DFT results

formula	space group	theory	distance to the next valence band [eV]
monoclinic Ga2Te2ICl	Cm	r²SCAN+rVV10	0.04
monoclinic TlLiNaCl3	P21/m	r²SCAN+rVV10	0.00